Calculated properties

corundum (Al2O3), (N_O + N_O) complex, charge +1, spin 1/2, about C1 symmetry, nucleus: Al with 5 O at 1.84 to 1.99 Å and 1 N at 1.93 Å, 1.93 Å from the atom with the most spin by HSE06 hybrid DFT (remark: the isotropic part lacks core polarization) → ²⁷Al isotropic hyperfine coupling constant -13.4 MHz, ²⁷Al dipolar hyperfine coupling b (A∥ = a_iso + 2b) 1.47 MHz
wurtzite AlN, (O_N + V_Al) complex, charge -1, spin 1/2, about C1 symmetry, nucleus: Al with 4 N at 1.87 to 1.90 Å, 1.87 Å from the atom with the most spin by PBEsol on HSE06 geometries (remark: the isotropic part lacks core polarization) → ²⁷Al isotropic hyperfine coupling constant -21.0 MHz, ²⁷Al dipolar hyperfine coupling b (A∥ = a_iso + 2b) 0.70 MHz